DFT results

DD-r2SCANH with spin-orbit coupling gives CuLiS4Sb2 (P21/m) a calculated electronic band gap of 1.74 eV.

DD-RSH-CAM with spin-orbit coupling gives ordered Cs0.5Rb0.5Br2.5Cl0.5 (Pmn21) a calculated electronic band gap of 4.73 eV.

hybrid DFT (HSE06) gives BaHgSTe (Cmc21) a calculated electronic band gap of 1.41 eV.

hybrid DFT (HSE06) predicts that CsInBr3 (P21/c) has a calculated electronic band gap of 3.86 eV.